DFT results

r²SCAN+U shifted to the HSE06 gap run on ScInMo2O8 [P-3m1, #164] finished: refractive index at long wavelengths = 2.00, electronic permittivity = 3.99, refractive index at 589 nm = 2.07, birefringence at long wavelengths = 0.017, birefringence at 589 nm = 0.007, Abbe number = 20
r²SCAN+rVV10 shifted to the HSE06 gap run on RbPtPaSe3 [Cmcm] finished: refractive index at long wavelengths = 2.92, electronic permittivity = 8.55, refractive index at 589 nm = 3.97, birefringence at long wavelengths = 0.658, birefringence at 589 nm = 2.352, onset of direct absorption at 1 per μm = 1.53 eV
r²SCAN+rVV10 shifted to the HSE06 gap run on RbLi2AcSb2 [P-3m1, #164] finished: refractive index at long wavelengths = 2.93, electronic permittivity = 8.56, refractive index at 589 nm = 4.28, birefringence at long wavelengths = 0.073, birefringence at 589 nm = 1.471, onset of direct absorption at 1 per μm = 1.90 eV
r²SCAN+rVV10 shifted to the HSE06 gap run on GeI2 (germanium diiodide) [R-3m, #166] finished: refractive index at long wavelengths = 2.77, electronic permittivity = 7.65, refractive index at 589 nm = 3.08, birefringence at long wavelengths = 0.136, birefringence at 589 nm = 0.221, onset of direct absorption at 1 per μm = 2.81 eV
r²SCAN shifted to the HSE06 gap run on Li4PdCrO6 [C2] finished: refractive index at long wavelengths = 2.32, electronic permittivity = 5.40, refractive index at 589 nm = 2.51, birefringence at long wavelengths = 0.314, birefringence at 589 nm = 0.484, onset of direct absorption at 1 per μm = 2.44 eV
r²SCAN shifted to the HSE06 gap run on PaON [Pnma, #62] finished: refractive index at long wavelengths = 2.68, electronic permittivity = 7.18, refractive index at 589 nm = 2.83, birefringence at long wavelengths = 0.042, birefringence at 589 nm = 0.051, Abbe number = 14
r²SCAN shifted to the HSE06 gap run on CaNbO3 [P-1, #2] finished: refractive index at long wavelengths = 2.27, electronic permittivity = 5.15, refractive index at 589 nm = 2.68, birefringence at long wavelengths = 0.525, birefringence at 589 nm = 1.278, onset of direct absorption at 1 per μm = 1.95 eV
r²SCAN+U shifted to the HSE06 gap run on Fe6OF11 [P1, #1] finished: refractive index at long wavelengths = 1.65, electronic permittivity = 2.72, refractive index at 589 nm = 1.68, birefringence at long wavelengths = 0.120, birefringence at 589 nm = 0.168, onset of direct absorption at 1 per μm = 1.96 eV
r²SCAN shifted to the HSE06 gap run on BiCmV2O8 [I-4m2, #119] finished: refractive index at long wavelengths = 2.14, electronic permittivity = 4.57, refractive index at 589 nm = 2.20, birefringence at long wavelengths = 0.180, birefringence at 589 nm = 0.197, Abbe number = 26
r²SCAN shifted to the HSE06 gap run on Rb2B4O7 (rubidium tetraborate) [P-1, #2] finished: refractive index at long wavelengths = 1.56, electronic permittivity = 2.44, refractive index at 589 nm = 1.57, birefringence at long wavelengths = 0.021, birefringence at 589 nm = 0.022, Abbe number = 83
r²SCAN+rVV10 shifted to the HSE06 gap run on RbSiAsS4 [P21/m] finished: refractive index at long wavelengths = 2.26, electronic permittivity = 5.11, refractive index at 589 nm = 2.39, birefringence at long wavelengths = 0.141, birefringence at 589 nm = 0.186, Abbe number = 12
r²SCAN+U shifted to the HSE06 gap run on CrSnAsO6 [P42nm] finished: refractive index at long wavelengths = 2.03, electronic permittivity = 4.11, refractive index at 589 nm = 2.07, birefringence at long wavelengths = 0.114, birefringence at 589 nm = 0.118, Abbe number = 35
r²SCAN+rVV10 shifted to the HSE06 gap run on (CH3NH3)2AgRuCl6 [P-1, #2] finished: refractive index at long wavelengths = 1.85, electronic permittivity = 3.41, refractive index at 589 nm = 1.94, birefringence at long wavelengths = 0.095, birefringence at 589 nm = 0.112, onset of direct absorption at 1 per μm = 2.17 eV
r²SCAN shifted to the HSE06 gap run on CaZn3F8 [Cm, #8] finished: refractive index at long wavelengths = 1.46, electronic permittivity = 2.13, refractive index at 589 nm = 1.47, birefringence at long wavelengths = 0.006, birefringence at 589 nm = 0.006, Abbe number = 89
r²SCAN+rVV10 shifted to the HSE06 gap run on BaGe2As2 [P4_2mc, #105] finished: refractive index at long wavelengths = 3.49, electronic permittivity = 12.2, refractive index at 589 nm = 4.64, birefringence at long wavelengths = 0.308, birefringence at 589 nm = 0.541, onset of direct absorption at 1 per μm = 1.57 eV
r²SCAN shifted to the HSE06 gap run on ZnCN2 [R-3m] finished: refractive index at long wavelengths = 2.11, electronic permittivity = 4.43, refractive index at 589 nm = 2.16, birefringence at long wavelengths = 0.811, birefringence at 589 nm = 0.886, Abbe number = 28
r²SCAN shifted to the HSE06 gap run on Ca2C3 [Fdd2] finished: refractive index at long wavelengths = 2.56, electronic permittivity = 6.57, refractive index at 589 nm = 3.27, birefringence at long wavelengths = 1.026, birefringence at 589 nm = 2.150, onset of direct absorption at 1 per μm = 1.91 eV
r²SCAN+U+rVV10 shifted to the HSE06 gap run on Tl3In3VBr8 [R-3m, #166] finished: refractive index at long wavelengths = 2.16, electronic permittivity = 4.65, refractive index at 589 nm = 2.33, birefringence at long wavelengths = 0.005, birefringence at 589 nm = 0.009, onset of direct absorption at 1 per μm = 2.57 eV
r²SCAN+rVV10 shifted to the HSE06 gap run on Rb5BiO4F2 [Amm2, #38] finished: refractive index at long wavelengths = 1.64, electronic permittivity = 2.69, refractive index at 589 nm = 1.68, birefringence at long wavelengths = 0.007, birefringence at 589 nm = 0.006, Abbe number = 20
r²SCAN+rVV10 shifted to the HSE06 gap run on C14H12Ag2N2O4 [C2/c, #15] finished: refractive index at long wavelengths = 1.84, electronic permittivity = 3.38, refractive index at 589 nm = 1.89, birefringence at long wavelengths = 0.283, birefringence at 589 nm = 0.319, Abbe number = 22
r²SCAN shifted to the HSE06 gap run on MnTa4Se8 [F-43m] finished: refractive index at long wavelengths = 3.74, electronic permittivity = 14.0, refractive index at 589 nm = 2.93, onset of direct absorption at 1 per μm = 0.87 eV, computed onset above band gap = 0.08 eV, onset of direct absorption at 10 per μm = 1.23 eV
r²SCAN shifted to the HSE06 gap run on KLiZnS2 [I-4m2, #119] finished: refractive index at long wavelengths = 2.06, electronic permittivity = 4.23, refractive index at 589 nm = 2.13, birefringence at long wavelengths = 0.043, birefringence at 589 nm = 0.050, Abbe number = 20
r²SCAN+rVV10 shifted to the HSE06 gap run on Tl4YNp3S8 [R-3m, #166] finished: refractive index at long wavelengths = 2.77, electronic permittivity = 7.65, refractive index at 589 nm = 3.43, birefringence at long wavelengths = 0.221, birefringence at 589 nm = 0.844, onset of direct absorption at 1 per μm = 1.67 eV
r²SCAN shifted to the HSE06 gap run on Ac3Pa2N5S2 [I4/mmm, #139] finished: refractive index at long wavelengths = 2.60, electronic permittivity = 6.77, refractive index at 589 nm = 2.75, birefringence at long wavelengths = 0.050, birefringence at 589 nm = 0.061, onset of direct absorption at 1 per μm = 3.17 eV